monoclinic zirconium oxide, F–Nb defect pair (F_O–Nb_Zr), charge +1, spin 1/2, on the O site with 3 Zr at a mean 2.09 Å, about C1 symmetry, nucleus: O with 1 Nb at 2.08 Å and 3 Zr at 2.19 to 2.29 Å, 2.08 Å from the atom with the most spin by hybrid DFT (HSE06) => isotropic ¹⁷O HFCC 2.22 MHz, ¹⁷O anisotropic hfi parameter (A∥ − a)/2 -4.08 MHz, C_Q(¹⁷O) -1.69 MHz, η_Q 0.72, net spin within the atom's Voronoi cell 0.030 electrons, PAW-sphere p spin population of the atom 0.008 electrons